Simulation summary

| formula | symmetry | theory | result |
|---|---|---|---|
| Sr8GeBi5 | I-4 | r2SCAN+rVV10 | net magnetic moment 0.0 μB per atom |
| RbKSeS | P3m1 | r2SCAN+rVV10 | mean electron effective mass 0.40 electron masses |
| Ba3SrSi2 | Pmc21 | r²SCAN | mean electron effective mass 0.61 electron masses |
| tetragonal BaAgSe₂ | #129 | r2SCAN+rVV10 | width of hyperbolic range 1.54 eV; mean interband ε2 from 800 to 2500 nm 0.23 |
| SrSc2MgAu4 | R-3m | r²SCAN | interband ε2 (3 eV) 6.4; interband ε2 (5 eV) 7.1 |
| trigonal Y₃PTe₂ | #164 | r2SCAN+rVV10 | formation energy -1.7 eV per atom |
| Dy11Ni4In9 | Cmmm | r²SCAN | mean Bader basin volume (Dy) 18.6 Å³; mean Bader basin volume (Ni) 20.6 Å³; mean Bader basin volume (In) 30.2 Å³ |
| cubic MoMnFeAl | #216 | r²SCAN | nearest neighbours (Mn–Al) 2.59 Å; nearest neighbours (Mo–Fe) 2.59 Å; nearest neighbours (Mo–Mn) 2.59 Å |
| orthorhombic lanthanum monogermanide | #63 | r²SCAN | resistivity times mean free path along worst axis 27.9 ×10⁻¹⁶ Ω m² |
| CsPbInBr6 | P312 | r2SCAN+rVV10 shifted to the HSE06 gap | refractive index at 589 nm (across c) 1.92; refractive index at 589 nm (along c) 1.87 |
| cubic LiLaPdSn | #216 | HSE | calculated least direct gap 0.92 eV; calculated band gap with spin-orbit coupling 0.37 eV; calculated least direct gap with spin-orbit coupling 0.88 eV |
| monoclinic MnSe₅ | #10 | r2SCAN+rVV10 shifted to the HSE06 gap | refractive index at 589 nm (at 18° from a) 4.92; refractive index at 589 nm (along b) 5.30; refractive index at 589 nm (at 17° from c) 4.86 |
| tetragonal Ca₆MgZn | #139 | r²SCAN | volume 35 Å³ per atom |
| FeS2O6 | P-1 | r2SCAN+U | field gradient Vzz (Fe) 17.8 ×10²¹ V/m²; field gradient's asymmetry (Fe) 0.02 |
| FeCu3Al6 | P3m1 | r²SCAN | formation energy -0.2 eV per atom |
| triclinic Bi₅CoFe₄O₁₅ | #1 | r2SCAN+U | energy above hull 22 meV/atom; density 8.36 g/cm³; formation energy with spin-orbit coupling -1.376 eV/atom |